Calculated properties

r2SCAN+rVV10 run on OH-covered β-Ga2O3(010) (terminal hydroxyl density 5.8 nm⁻², bridging hydroxyl density 5.8 nm⁻²), surface O atom (bonded to 2 Ga, and to Zn of the adsorbate; 1.8 Å below the adsorbate-free surface's top heavy atom; one of 2 alike) beside the adsorbed product of the step O-H* + O-ZnEt* → (O)2Zn* + C2H6 (earlier: ZnEt2 binds at O-H and loses Et as C2H6), 0.73 nm⁻² coverage (remark: the product may have lower forms) finished: shortest O–Ga bond = 1.82 Å, longest O–Ga bond length = 1.88 Å, O–Zn(ads) bond length = 1.98 Å